Simulation summary

C_i near the SiO2/4H-SiC(11-20) interface, 0.7 Å into 4H-SiC from interface 2, bonded to 1 C + 3 Si at charge +2 and to 1 C + 3 Si at charge -2 | r2SCAN (remark: one site in one model; a metastable level in HSE06; includes a wider rearrangement of the stack; the defect moves or rebonds away from this site; not converged with the cell's size; the same calculation in HSE06 missed its lab check) | Et − Ev (0/-1), 4H-SiC: 2.25 eV | Et − Ev (-1/-2), 4H-SiC: 1.68 eV